When a surface In atom (bonded to 3 As, and to N of the adsorbate; 0.2 Å below the adsorbate-free surface's top heavy atom) beside the adsorbed product of the step NH3 → NH2* + H* (NH3 dissociates at a bond to H) on bare InAs(110) surface (0.64 nm⁻² coverage) is calculated with PBEsol ΔSCF on r2SCAN+rVV10 geometries (remark: its lab check passed, but had no case like this; the product may have lower forms), the In 3d5/2 BE shift from the substrate signal is -0.24 eV.

We ran PBEsol ΔSCF on r2SCAN+rVV10 geometries on an In atom (bonded to Cl, and to Si of the surface) of intact adsorbed InCl3 on bare (010) surface of NiSi (space group Pnma, b < a and b < c) (0.89 nm⁻² coverage) (remark: not checked against measurements; the thin slab distorts; the surface is metastable, as it has a lower form; partly dissociated, with a bond stretched by over 18%; at best metastable, as a reacted form is lower) and found that its In 3d5/2 BE shift from In with 3 bonded Cl neighbors in InCl3 vapor (WF of the adsorbate-free surface added) is -4.09 eV.